First-principles data

* tetragonal P42/nmc phase of HfO2 with 4.69% of the O sublattice left vacant without charge compensation, σ = 0, Hf32O61 supercell: r²SCAN+rVV10 mass per unit volume 10.597 g cm⁻³